First-principles data

r²SCAN+U run on bavsiite (BaO7Si2V) finished: ΔE_f = -3.07 eV atom⁻¹
r²SCAN+rVV10 run on Bi3S6Sb in P21/m finished: ΔE_f = -0.42 eV atom⁻¹
r²SCAN+U run on O5TaW in C2/c finished: ΔE_f = -2.63 eV atom⁻¹
r2SCAN run on TaNb2Mo2 in Cmcm finished: ΔE_f = -0.13 eV atom⁻¹
r2SCAN run on As2BaLaPd2 in P-3m1 finished: ΔE_f = -1.26 eV atom⁻¹
vdW-DF3-opt2 run on Bi2CaTe4 in R-3m finished: ΔE_f = -0.62 eV atom⁻¹
r²SCAN+rVV10 run on HgPdSr2 in P21/m finished: ΔE_f = -0.58 eV atom⁻¹
PBEsol run on Sc5SbSe4 in Immm finished: ΔE_f = -1.53 eV atom⁻¹
r²SCAN+U run on MgNiMn3O8 in R-3m finished: ΔE_f = -1.94 eV atom⁻¹
r2SCAN run on B2Co3Sc in P6/mmm finished: ΔE_f = -0.46 eV atom⁻¹
r²SCAN0 run on AlO6Y3 in Cmc21 finished: ΔE_f = -3.80 eV atom⁻¹
r²SCAN+rVV10 run on lead diselenide in R-3m finished: ΔE_f = -0.15 eV atom⁻¹
HSE06 run on Rb2Tl12Te7 in P-3 finished: ΔE_f = -0.45 eV atom⁻¹
r²SCAN+rVV10 run on O3PtZn in R-3 finished: ΔE_f = -1.05 eV atom⁻¹
r²SCAN+rVV10 run on BBeLi in P21/m finished: ΔE_f = -0.12 eV atom⁻¹
r²SCANh run on AgAlCdTe3 in Cc finished: ΔE_f = -0.51 eV atom⁻¹